First-principles data

crystal & space group & system & functional & remark & result & experiment \\
\hline
W2Ni3Si (10-10) surface & P63/mmc & 12.3 Å thick film & PBEsol & doubtful: it includes the strain energy of another functional's geometry & surface energy 3.49 J/m2 & - \\
Sr3CdFe2O6 & C2/m & - & r2SCAN & doubtful: it includes the strain energy of another functional's geometry & formation energy -2.17 eV/atom & - \\
TaNbS4 & - & sheet & r2SCAN & doubtful & density of states within about 0.4 eV of the Fermi level 0.585 states/eV per atom & - \\
GeSi5N8 & Pm & neutral nitrogen monovacancy (V_N) (site 8 of 8), pure-element reservoirs, 28-atom supercell & PBE & doubtful & formation energy 4.25 eV & - \\
RuPtAuCu & Pmm2 & (110) surface, 6.7 Å film & PBE & - & mean distance to the nearest neighbour 2.639 Å; distance between the film's outermost nuclei 4.777 Å; shortest distance between two atoms 2.583 Å & - \\
CdPb2Cl6 & P-31m & - & LDA & - & elastic constant C33 47.96 GPa; elastic constant C44 22.23 GPa; highest zone-centre vibration of the computed cell 278.9 cm⁻¹; Poisson's ratio (Hill average) 0.399; longitudinal speed of sound in a polycrystal 3.531 km/s; transverse speed of sound in a polycrystal 1.448 km/s & - \\
Ca4P2O & I4/mmm & (100) surface, 11.3 Å film & PBE+D3(BJ) & - & electron affinity 2.63 eV & - \\
Bi3SbTe6 & Cm & nanosheet, number of layers: 2 & rev-vdW-DF2 & doubtful & electron affinity 4.62 eV & - \\
TaNbN2 & Imm2 & - & PBE & doubtful: it includes the strain energy of another functional's geometry & formation energy -1.20 eV/atom & - \\
Ti4AlSi3 & Pm & Ga substituting for Si (site 2 of 3), 8.33% Ga & r2SCAN & - & density of states within about 0.4 eV of the Fermi level 0.509 states/eV per atom & - \\
BaRh2AsP (100) surface & I4mm & 7.9 Å thick film & PW91 & - & work function 3.52 eV & - \\
BaAg2SnS4 & I222 & bismuth-for-tin substitution (Bi_Sn), 1-in-4 replacement & r2SCAN & - & substitution energy 1.69 eV & - \\
LaNiC2 & Amm2 & silicon-for-carbon substitution (Si_C), 1-in-16 replacement & PBE & - & density of states within about 0.4 eV of the Fermi level 0.435 states/eV per atom & - \\
franklinite (ZnFe2O4) & - & - & PBEsol & not the ground state & formation energy -1.27 eV/atom & formation enthalpy -1171.6 kJ/mol (298 K) \\
Si2GeO6 & C2 & - & PBEsol & - & highest zone-centre vibration of the computed cell 1099 cm⁻¹; energy of mixing from GeO2 and SiO2 in the P3221 structure 10.22 meV/atom & - \\
HfTiO4 & P21/m & (010) surface, 5.8 Å film & PBE & doubtful: it includes the strain energy of another functional's geometry & surface energy 0.36 J/m2 & - \\
Ge2SiC & Cm & - & optB86b-vdW & - & density of states within about 0.4 eV of the Fermi level 0.081 states/eV per atom & - \\
TiSTe & - & chlorine-for-sulfur substitution (Cl_S) in a sheet, biaxial ε∥ = +3%, doping level 1 in 12 & PBEsol & - & lattice constant a 3.626 Å; height between the outermost atoms 3.090 Å; mean distance from the doped site to its 3 nearest neighbours 2.566 Å; change in area per atom 0.000 % & - \\
MnCoS2 & R-3m & (11-20) surface, 6.8 Å film & PBEsol & doubtful & surface energy 0.56 J/m2 & - \\
RbKBaSr5 & Amm2 & - & r2SCAN & - & formation energy 0.12 eV/atom & - \\
rutile-type CrO2 & - & scandium-for-chromium substitution (Sc_Cr), 1-in-8 replacement & PBEsol & - & lattice constant a 4.447 Å; lattice constant c 2.902 Å; mean distance from the doped site to its 6 nearest neighbours 2.041 Å; change in volume per atom 2.847 % & - \\
IrPtSi2 & Pmn21 & bismuth-for-silicon substitution (Bi_Si) (site 1 of 2), 1-in-16 replacement & PBE & - & lattice constant a 3.634 Å; lattice constant b 5.511 Å; lattice constant c 6.133 Å; mean distance from the doped site to its 8 nearest neighbours 2.784 Å; change in volume per atom 3.168 % & - \\
In3NPSb & P3m1 & neutral phosphorus monovacancy (V_P), 24-atom supercell & PBEsol & - & mean outward shift of the defect site's first shell of neighbours -0.379 Å; largest shift of a host atom 0.438 Å & - \\
hcp Ag & P63/mmc & (0001) surface, 21.1 Å film & EAM (force field) & - & surface energy 0.85 J/m2 & Ag (Fm-3m): mean surface energy 1.14 J/m² (crystal-vapour) \\
TaNbAsP (010) surface & Imm2 & 3.4 Å thick film & PBEsol & doubtful: it includes the strain energy of another functional's geometry & surface energy 2.06 J/m2 & - \\
Ge5Si (010) surface & Imm2 & film thickness: 6.1 Å, termination: H & WC & doubtful: it includes the strain energy of another functional's geometry & surface energy relative to the bulk and H2 molecules 0.247 J/m² & - \\
PtAgCuZn & Pmm2 & - & PBEsol & - & transverse speed of sound in a polycrystal 1.717 km/s; elastic Debye temperature 239.0 K & - \\
Mg2Hg2ZnTe5 & Cm & (010) surface, 4.5 Å film & r2SCAN & - & electron affinity 3.34 eV & - \\
InAl3P4 & I-42m & neutral indium-on-aluminum antisite defect (In_Al) (site 2 of 2), pure-element reservoirs, 32-atom supercell & r2SCAN+rVV10 & - & formation energy 0.94 eV & - \\
InAl2As2Sb & Imm2 & - & PET-OMat-S+D3(BJ) (machine-learned potential) & - & elastic Debye temperature 275.3 K & - \\
SnCdSSe & R3m & sheet, 2 layers & rev-vdW-DF2 & doubtful & electron affinity 4.49 eV & - \\
LuAlGa2O6 & Cm & - & PBEsol & - & electron effective mass 0.32 m_e & - \\